Simulation summary

ordered Mg0.5Zn0.5HfO3 (R3, No. 146); DFT-PBE; formation energy -2.93 eV atom⁻¹
GaAl3N3P (P3m1), neutral Al-on-Ga antisite, 32-atom cell, from the pure elements; PBE+D3(BJ) (remark: doubtful: it includes the strain energy of another functional's geometry); energy of formation -1.68 eV
NiAs-type chromium(II) telluride, (11-20) face, 6.0 Å film; DFT-PBEsol; WF 4.31 eV
Ba2SrSn3O9 (P-3m1, No. 164); rigid-ion Morse (force field); isotropic shear modulus μ (Hill approximation) 91.87 GPa; modulus of elasticity (Hill average) 229.9 GPa; largest normal-mode wavenumber at the simulation cell's Brillouin-zone center 808.4 cm^-1; mixing enthalpy with respect to Pm-3m BaSnO3 and Pm-3m SrSnO3 1.451 meV atom⁻¹